We ran GGA-PBEsol on Ta substituting for Ni at the Σ3 (112)[1-10] symmetric tilt grain boundary in CsCl-type NiAl (one solute atom per 0.80 nm²) (remark: not checked against measurements) and found that its Rice-Wang change in the work of separation per solute atom (negative if embrittling) (solute at its most stable site on either fracture surface) is -0.22 eV.
We ran r2SCAN-D4//ωB97X-D3(BJ) on the gas-phase electron-impact dissociative ionization ReH + e⁻ → Re⁺ + H + 2e⁻ (remark: not checked against measurements) and found that its thermochemical threshold energy at 0 K is 9.68 eV.